Computed values

amorphous In-Ga-O with In:Ga = 1:1, O atom (bonded to 3 Ga; 3.75 Å from the defect) at interstitial H (charge -1; as a hydroxyl; nearest metals Ga at 2.4 Å, Ga at 2.5 Å, Ga at 2.5 Å, Ga at 2.8 Å and In at 2.9 Å) by HSE06 on r2SCAN geometries (remark: such values missed their lab check; a learned potential made the glass; it may ionize in a larger cell; metals trap two of the electrons, and in HSE06 such forms are almost never as stable as charge +1; includes a lasting rearrangement of the glass) -> quadrupole coupling C_Q of ¹⁷O 4.89 MHz
OH-terminated amorphous Al2O3 (7.2 OH nm⁻²), reaction O-H* + APTES → O-Si(OEt)2(C3H8N)* + EtOH (APTES = (3-aminopropyl)triethoxysilane), 10 Pa gas pressure, 1.11 nm² cell by transition-state theory on HSE06-D3(BJ)//r2SCAN+rVV10 (remark: not checked against measurements; one patch of a glass that a learned potential made; the slab has a lower form) -> Arrhenius activation energy of desorption of the gaseous product (250 °C) 0.90 eV, log10 of the rate constant of desorption of the gaseous product in s⁻¹ (250 °C) 8.5
tetragonal ZrO2:Ce (P42/nmc, Ce at 6.25% of cations), in-plane cell vectors of the polar phase's (111) plane scaled by -3% biaxial strain, own orientation of lowest energy, one special quasi-random Zr30Ce2O64 cell by GGA-PBEsol (remark: not checked against measurements; the tetragonal cell is distorted, and is tetragonal only on average) -> shortest edge of the pseudocubic cell 5.135 Å, middle edge of the pseudocubic cell 5.151 Å, longest edge of the pseudocubic cell 5.309 Å
an adatom of Ti on free-standing monolayer phosphorene by r2SCAN+rVV10 (remark: the same atoms are lower as another defect; not checked against measurements) -> formation energy when neutral (from hcp Ti) 1.56 eV
cubic ruthenium monoaluminide (RuAl) (space group Pm-3m, #221), Ru-site Ni at the (110) generalized stacking fault, at the energy maximum along the [001] slip path, by r²SCAN (remark: not checked against measurements; the reference site may not be converged; this method probably overstates the magnetism; the straight path's top, though a path that relaxes sideways is lower) -> segregation energy (on the site nearest the fault plane, negative if bound) 0.433 eV, segregation energy (on the lowest site near the fault, negative if bound) -0.030 eV
amorphous InGaZnO4, In atom (bonded to 5 O; 3.77 Å from the defect) at interstitial H (charge +1; as a hydroxyl; nearest metals In at 2.5 Å, Ga at 2.6 Å, Ga at 2.7 Å, Zn at 2.7 Å and In at 3.0 Å) by HSE06 on r2SCAN geometries (remark: such values missed their lab check, which had only other elements; a learned potential made the glass) -> quadrupole coupling C_Q of ¹¹⁵In -277 MHz
the reaction Al(CH3)Br2* → AlBr2* + CH3* on Mo(111) by optB88-vdW//rev-vdW-DF2 (remark: the same calculation in rev-vdW-DF2 missed its lab check) -> activation barrier from the adsorbed reactant 0.57 eV, energy of the transition state relative to the gas-phase reactant -3.04 eV
HCHO* → CH2* + O* on C49 TiSi2(021) (Si-terminated, a < c < b setting) by rev-vdW-DF2 (remark: not checked against measurements; the surface itself rearranges) -> reaction energy (each species adsorbed separately) -1.16 eV
bulk LiF (space group Fm-3m), etch reaction LiF(s) + 2 CO(g) → LiF(CO)2(g) by RPBE//r2SCAN+rVV10 (remark: only r2SCAN+rVV10 has a lab check's verdict) -> overall reaction energy per atom removed 1.78 eV
monoclinic HfO2(-111) hydroxylated to 2.3 bridged and 2.3 terminal OH groups/nm², surface Hf atom (bonded to 6 O, and to O of the adsorbate; 1.6 Å below the adsorbate-free surface's top heavy atom) beside the adsorbed product of the step O-Hf(MeCp)2(OMe)* + H2O → O-Hf(MeCp)2(OH)* + MeOH (earlier: Hf(MeCp)2Me(OMe) binds at O-H and loses Me as CH4), surface coverage 0.76 nm⁻² by r2SCAN ΔSCF on r2SCAN+rVV10 geometries (remark: its lab check passed, but had no case like this; its calibration, in a metal, may not carry over; the product may have lower forms; less sure for a transition metal in a compound) -> core-level Hf 4f7/2 binding energy (from the vacuum level of the adsorbate-free surface, calibrated to one measured line) 21.48 eV
tetragonal moly disilicide (MoSi2) (space group I4/mmm, #139), freestanding 1.95-nm-thick (001)-oriented thin film, 15 atomic planes, Si termination top and bottom, bulk-truncated d12(Si–Mo) = 1.29 Å, 300 K, I ∥ [010] by PBEsol + non-self-consistent spin-orbit coupling on rescaled r2SCAN geometries (remark: not checked against measurements) -> ballistic conductance per width 5.33 G₀/nm, ballistic conductance per cross-sectional area 0.212 ×10¹⁵ S/m², ratio to the bulk's ballistic conductance per area 1.81, ratio to the bulk's conductivity (at the same constant relaxation time) 1.55
Si vacancy with added 3 H near the interface of SiO2 on Si(001) (model 3), 3.4 Å deep in Si, measured from interface 1 by r²SCAN (remark: one site in one model; this method missed its lab check) -> Si-H bond length (charge state 0) 1.491 Å, harmonic Si-H stretch wavenumber (charge state 0) 2150 cm-1, anharmonic Si-H stretch wavenumber (charge state 0) 2067 cm-1, harmonic Si-D stretch wavenumber (charge state 0) 1547 cm-1, anharmonic Si-D stretch wavenumber (charge state 0) 1504 cm-1
reaction Ni(CH2CHCH2)(Cp)* → Ni(cyclo[CCHCHCHCH])(CH2CHCH2)* + H* on Al/Ni-terminated NiAl(110) precovered with 0.6 Ni(Cp) per nm², surface cell area 1.64 nm² by rev-vdW-DF2 (remark: this method missed its lab check on clean surfaces' barriers; DFT didn't follow the whole path; the clean surface's cell may differ in width) -> energy of the transition state less that on the clean surface, both relative to the gas -0.15 eV
gas-phase reaction Ge(OMe)4 + H2O → Ge(OH)(OMe)3 + MeOH by CCSD(T)//PBE0-D3(BJ) (remark: not checked against measurements; the barrier from the reactants' complex may be much higher) -> activation enthalpy at 298 K (one step, from separated reactants) 58.0 kJ/mol
HCOO/Ru(0001) with 1.3 EtCp nm⁻² preadsorbed, surface cell area 1.59 nm² by rev-vdW-DF2 -> shortest bond from adsorbate O to surface Ru 2.13 Å, longest O-C bond length within the adsorbate 1.27 Å, C-H bond length within the adsorbate 1.11 Å
tetragonal (P42/nmc) ZrO2 with In on 12.5% of the cation sites and Ta on 12.5% of the cation sites, stress-free, one quasi-random Zr24In4Ta4O64 cell by GGA-PBEsol (remark: the same calculation in r2SCAN+rVV10 missed its lab check) -> energy relative to the polar Pca21 phase 27.0 meV per formula unit
CH3CH2CH on the silicon-terminated PtSi(011) surface, Miller index referred to axes b < a < c by rev-vdW-DF2 -> shortest bond from adsorbate C to surface Si 1.82 Å, shortest bond from adsorbate C to surface Pt 2.44 Å, longest C-H bond length within the adsorbate 1.11 Å, longest C-C bond length within the adsorbate 1.53 Å
amorphous multicomponent oxide with In, Ga and Zn cations in a mole ratio of 2:1:3, In atom (with a share of the trapped electrons; neighbours O at 2.20, 2.28 and 2.34 Å; nearest metal Ga at 3.21 Å; 1.92 Å from the defect) at an O vacancy (charge 0; the missing O was bonded to 2 In, 1 Ga and 1 Zn; nearest metals In at 1.9 Å, In at 2.2 Å, Ga at 2.4 Å, Zn at 3.0 Å and Zn at 3.4 Å) by r²SCAN (remark: such values missed their lab check, which had only other elements; a learned potential made the glass; includes a lasting rearrangement of the glass) -> quadrupole coupling C_Q of ¹¹⁵In -276 MHz, field-gradient asymmetry η 0.57
quartz (silicon dioxide) (space group P3221, #154), carbon on the oxygen site neighboring carbon on the silicon site, charge -1, spin 1/2, about C1 symmetry, nucleus: C with 1 C at 1.50 Å and 2 Si at 1.85 to 2.08 Å, part of the defect and with the most spin by HSE (remark: this charge is never the stable one) -> principal ¹³C hyperfine value (smallest in size) 27.3 MHz, principal ¹³C hyperfine value (middle in size) 28.8 MHz, principal ¹³C hyperfine value (largest in size) 243 MHz, core-polarization part of the isotropic ¹³C hyperfine coupling -82.6 MHz
the first intermediate in the aqueous cleavage of the Si-N bond of Si(NH2)3-NHSiF3 (a cluster model of silicon nitride) by HF, 3 further explicit waters, etchant at 1 mol/L, associative path; at this point: adduct by B3LYP-D4/C-PCM -> Si-N distance (bond to the leaving group) 1.764 Å, Si-F distance (new bond) 1.734 Å, angle between the new bond and the bond to the leaving group 88 degrees
calcium and silicon co-doped zinc blende AlN, 4.17 at.% Ca and 4.17 at.% Si on the cation sublattice, cell and ions relaxed to zero stress, single Al44Ca2Si2N48 SQS cell by HSE06 on r2SCAN+rVV10 geometries (remark: not checked against measurements) -> highest filled level relative to the wurtzite phase's (aligned at the anions) 0.59 eV, lowest empty level relative to the wurtzite phase's (aligned at the anions) -1.10 eV
MoN (space group Pnma), Co migration by the vacancy mechanism, on Mo's site, paired with a vacancy of Mo, axes b < c < a, rich limits set by the pure elements or spontaneous vacancies, ignoring other compounds by optB86b-vdW on r2SCAN geometries (remark: the same calculation in r2SCAN missed its lab check; the perfect host can distort, which makes this less sure; diffusion in real samples may be far faster) -> activation energy of diffusion with equilibrium vacancies (Mo-rich) 3.34 eV, activation energy of diffusion with equilibrium vacancies (N-rich) 2.27 eV
Cl–Si bond cleavage in adsorbed SiCl on Ni(111), leaving Cl* and Si* by RPBE//rev-vdW-DF2 (remark: not checked against measurements) -> reaction energy (each species adsorbed separately) 0.39 eV
clean W(110), reaction AlMe2(OiPr) → AlC4H10O* + CH3* (AlMe2(OiPr) = isopropoxodimethylaluminium) at a full inhibitor layer of bis(dimethylamino)dimethylsilane (bound by SiMe2(NMe2)2 → SiC4H12N* + C2H6N*; 1.3 per nm²), 1.48 nm² supercell by r2SCAN+rVV10 (remark: not checked against measurements; from a constrained structure, not a true saddle; the top may be a constrained point on the way into the layer) -> transition-state energy (relative to the separated reactants) 0.07 eV, shift of the transition-state energy by the inhibitor (inhibited less uninhibited surface, each at its best site) 3.05 eV